Calculated properties

Within PBEsol, CaSrTi2O6 [P4/mmm] is found to have a volume of 11.6 Å³/atom.